Calculated properties

1. Y₄Mg₆SiGe₃ (P1): SevenNet-l3i5 (machine-learned potential) volume 22.5 Å³/atom
2. TaW₃S₄Se₄ (Pm), substitutional Sb impurity at the W site (site 3 of 3), 1-in-6 replacement: r2SCAN+D3(BJ) lattice constant a 5.810 Å, lattice constant b 3.358 Å, lattice constant c 12.62 Å, mean distance from the doped site to its 6 nearest neighbours 2.614 Å, change in volume per atom 4.171 %
3. Ni2Se3 (R-3c), (0001) surface, 7.8 Å film: PBEsol+DMFT largest lasting moment of a d shell in the paramagnet 0.153 μB, largest instantaneous moment of a d shell 1.076 μB, mass enhancement of the quasiparticles 1.251
4. ordered AlAs₀.₃₇₅Sb₀.₆₂₅ (Pm), substitutional Bi impurity at the Sb site (site 2 of 4), 1-in-20 replacement: LDA (remark: doubtful: it includes the strain energy of another functional's geometry) substitution energy 0.46 eV